formula & symmetry & functional & remark & B/G ratio & P-wave velocity V$_P$ [km s⁻¹] & sound velocity v$_T$ (shear mode) [km s⁻¹] & average speed of sound [km s⁻¹] & Θ$_D$ [K] & minimal lattice thermal conductivity (k$_{min}$) [W m⁻¹ K⁻¹] \\
\hline
Zr6AuBi2 & P-62m & DFT (r2SCAN) & metallic, and in good metals electrons carry most of the heat & 2.04 & 4.50 & 2.45 & 2.73 & 286 & 0.64 \\
tetragonal lanthanum tin antimonide La$_4$SnSb$_2$ & No. 122 & r2SCAN+rVV10 & metallic, and in good metals electrons carry most of the heat & 2.01 & 3.76 & 2.05 & 2.29 & 213 & 0.43 \\
hexagonal intermetallic YbPdIn & No. 189 & DFT (r2SCAN) & metallic, and in good metals electrons carry most of the heat & 2.97 & 3.39 & 1.63 & 1.83 & 196 & 0.47 \\
hexagonal Cl$_3$NPr$_4$S$_3$ & No. 186 & DFT (r2SCAN) & - & 2.79 & 4.32 & 2.13 & 2.39 & 246 & 0.57 \\
hexagonal cobalt silicide Co$_3$Si & No. 194 & DFT (r2SCAN) & metallic, and in good metals electrons carry most of the heat & 2.77 & 6.32 & 3.12 & 3.50 & 475 & 1.4 \\
tetragonal intermetallic La$_5$Zn$_4$Ga & No. 123 & DFT (r2SCAN) & metallic, and in good metals electrons carry most of the heat & 1.88 & 3.64 & 2.03 & 2.26 & 226 & 0.48 \\
rhombohedral intermetallic Sr$_2$Zn$_{15}$Al$_2$ & No. 166 & DFT (r2SCAN) & metallic, and in good metals electrons carry most of the heat & 1.33 & 4.83 & 2.95 & 3.26 & 381 & 0.92 \\
orthorhombic silver cadmium vanadium oxide AgCdVO$_4$ & No. 62 & DFT (r2SCAN) & - & 3.32 & 4.97 & 2.30 & 2.60 & 326 & 0.95 \\